Simulation summary

| Compound | Symmetry | System | Functional | E_vac − E_VBM [eV] |
|---|---|---|---|---|
| LiBaAlF6 | P312 | (11-20) surface, 5.1 Å film | DFT-PBEsol | 8.1 |